First-principles data

1. monoclinic HfO2 (P21/c), Ca on Hf's site next to interstitial F, net spin 1 μB at charge -2 and 0 μB at charge -3, in a metastable form at charge -2: DD-r2SCAN (remark: one charge is never the lowest (negative U)) charge-state transition level (-3/-2) referenced to the VBM 2.32 eV, charge-state transition level (-3/-2) under the CBM 4.26 eV
2. HfZrO4 (P-1), Ce on Hf's site, an ordered alloy: r2SCAN with HSE06 band edges (remark: less sure for a partly filled d or f shell; the host's gap may be too narrow; not checked against measurements) charge-state transition level (-1/0) referenced to the VBM 3.74 eV, charge-state transition level (-1/0) under the CBM 1.63 eV
3. an adatom of Nb on free-standing monolayer 2H-WSe2: r2SCAN+rVV10 (remark: the same atoms are lower as another defect; such values missed their lab check) charge-state transition level (+1/+2) referenced to the VBM -0.39 eV, charge-state transition level (+1/+2) under the CBM 2.09 eV, vacuum-aligned ε(+2/+1) -5.73 eV, charge-state transition level (0/+1) referenced to the VBM 0.65 eV, charge-state transition level (0/+1) under the CBM 1.05 eV, vacuum-aligned ε(+1/0) -4.70 eV
4. sapphire (Al₂O₃), Si_{Al} defect, net spin 1 μB at charge 0 and 0 μB at charge -1, in a metastable form at charge -1: DD-r2SCAN (remark: one charge is never the lowest (negative U)) charge-state transition level (-1/0) referenced to the VBM 8.17 eV, charge-state transition level (-1/0) under the CBM 1.98 eV
5. 4H-SiC, B_{C}-Ge_{Si}, in its lowest form at each charge: DFT-HSE06 (remark: the spin is unsure; not checked against measurements) charge-state transition level (0/+1) referenced to the VBM 0.19 eV, pressure coefficient of the (+1/0) transition level relative to the valence band maximum 1 meV/GPa, pressure coefficient of the (+1/0) transition level relative to the conduction band, as depth below the CBM 1 meV/GPa
6. bixbyite In2O3 (Ia-3), Mg on In's site next to Mg on In's site, in its lowest form at each charge: DFT-HSE06 (remark: the pair may not be bound; its two charges lie on unlike sites or axes; not checked against measurements) charge-state transition level (-2/0) referenced to the VBM 1.66 eV, pressure coefficient of the (0/-2) transition level relative to the valence band maximum 3 meV/GPa, pressure coefficient of the (0/-2) transition level relative to the conduction band, as depth below the CBM 34 meV/GPa
7. rhombohedral LaAlO₃, vanadium-for-aluminum substitution, net spin 0 μB at charge +2 and 1 μB at charge +1: DFT-HSE06 charge-state transition level (+1/+2) referenced to the VBM 1.58 eV, charge-state transition level (+1/+2) under the CBM 3.88 eV